rutile germanium oxide, silver-on-germanium substitution (Ag(Ge)), net spin 0 μB at charge +1 and 1 μB at charge 0, in a metastable form at charge +1 | r2SCAN meta-GGA (remark: such barriers missed their lab check, and real ones can be far lower) | nonradiative electron capture barrier in the Marcus approximation, charge state +1 before capture 0.78 eV | hole capture barrier Eb (classical, CCD, initial charge state q = 0) 0.09 eV | nonradiative hole capture barrier in the Marcus approximation, charge state 0 before capture 0.09 eV
β-trisilicon tetranitride, oxygen–vacancy complex (O(N)–V(N)), on the N site with 3 Si neighbours at a mean 1.73 Å and the N site with 3 Si neighbours at a mean 1.74 Å, net spin 0 μB at charge +2 and 1 μB at charge +1, in a metastable form at charge +1 | HISS (remark: one charge is never the lowest (negative U); the pair isn't bound at some charges; such barriers missed their lab check, and real ones can be far lower) | nonradiative electron capture barrier in the Marcus approximation, charge state +2 before capture 0.98 eV | hole capture barrier Eb (classical, CCD, initial charge state q = +1) 2.14 eV | nonradiative hole capture barrier in the Marcus approximation, charge state +1 before capture 1.78 eV
h-boron nitride, silicon-on-boron substitution (Si(B)), net spin 0 μB at charge +1 and 1 μB at charge 0 | HSE06 hybrid DFT (remark: other motions may carry the capture; one vibration describes it poorly; from an extrapolated curve; such barriers missed their lab check, and real ones can be far lower) | nonradiative hole capture barrier in the Marcus approximation, charge state 0 before capture 0.25 eV
4H-carborundum, nitrogen–nitrogen complex (N(C)–N(i)), on the quasi-cubic site of C, net spin 1 μB at charge +1 and 0 μB at charge 0, in a metastable form at charge 0 | HISS (remark: it has rearranged away from the named sites; the carrier changes its orbital on the way; such barriers missed their lab check, and real ones can be far lower) | nonradiative hole capture barrier in the Marcus approximation, charge state 0 before capture 0.08 eV
polar orthorhombic hafnium dioxide [Pca21, No. 29], native oxygen interstitial (O(i)), net spin 0 μB at charge +2 and 1 μB at charge +1, in a metastable form at charge +1 | HISS (remark: a lower electronic state was found; one charge is never the lowest (negative U); the carrier changes its orbital on the way; such barriers missed their lab check, and real ones can be far lower) | nonradiative electron capture barrier in the Marcus approximation, charge state +2 before capture 0.05 eV | hole capture barrier Eb (classical, CCD, initial charge state q = +1) 0.01 eV | nonradiative hole capture barrier in the Marcus approximation, charge state +1 before capture 0.04 eV
CdTe (cadmium(II) telluride), molybdenum-on-cadmium substitution (Mo(Cd)), net spin 2 μB at charge +2 and 3 μB at charge +1 | HISS (remark: such barriers missed their lab check, and real ones can be far lower) | nonradiative electron capture barrier in the Marcus approximation, charge state +2 before capture 0.78 eV | hole capture barrier Eb (classical, CCD, initial charge state q = +1) 0.00 eV | nonradiative hole capture barrier in the Marcus approximation, charge state +1 before capture 0.00 eV
zinc-blende SiGe, phosphorus–vacancy complex (P(Si)–V(Si)), an ordered alloy, net spin 0 μB at charge +1 and 1 μB at charge 0 | DD-r²SCAN (remark: the same atoms are lower as another defect; the spin is unsure; a lower electronic state was found; the carrier changes its orbital on the way; such barriers missed their lab check, and real ones can be far lower) | nonradiative electron capture barrier in the Marcus approximation, charge state +1 before capture 1.48 eV | hole capture barrier Eb (classical, CCD, initial charge state q = 0) 0.01 eV | nonradiative hole capture barrier in the Marcus approximation, charge state 0 before capture 0.00 eV
InGaZnO4 [P2/m], Hf on In's site next to a vacancy of Ga, with its cations ordered, on the In site with 6 O neighbours at a mean 2.19 Å, net spin 0 μB at charge +2 and 1 μB at charge +1, in a metastable form at charge +2 and +1 | HISS (remark: the same atoms are lower as another defect; the spin is unsure; may be a broken-symmetry spin state; an unsure charge correction; such barriers missed their lab check, and real ones can be far lower) | nonradiative electron capture barrier in the Marcus approximation, charge state +2 before capture 0.37 eV | nonradiative hole capture barrier in the Marcus approximation, charge state +1 before capture 0.00 eV